Simulation summary

We ran r2SCAN ΔSCF on r2SCAN+rVV10 geometries on a surface Mo atom (bonded to 10 Mo, and to P of the adsorbate; level with the adsorbate-free surface's top heavy atom; one of 2 alike) beside reacted PCl3 (split into P (on Mo) and 3 × Cl (on Mo)) on uncovered (110) face of molybdenum (coverage = 0.89/nm2) (remark: its lab check passed, but had no case like this; other products may be lower) and found that its core-level Mo 3d5/2 binding energy (from the Fermi level, calibrated to one measured line) is 227.72 eV, its core-level Mo 3d5/2 binding-energy shift (relative to the substrate's own line) is -0.18 eV, its initial-state part of the Mo 3d5/2 shift (relative to the substrate's own line) is -0.15 eV and its final-state (screening) part of the Mo 3d5/2 shift (relative to the substrate's own line) is -0.03 eV.